{"formula": "4H-silicon carbide", "sg": "#186", "case": "Ir_Si defect, 4H phase, 1×10²⁰ cm⁻³ defects on Si h sites, charge state +1, at 300 K, within the RTA, without free-carrier scattering", "xc": "r2SCAN + T-matrix and Boltzmann transport", "remark": "this method missed its lab check on dopants that give free carriers; the defect's scattering is probably a little low", "phonon frequency (below which 50% of the heat is carried) [THz]": 6.2, "phonon mean free path (below which 50% of the heat is carried) [nm]": 93}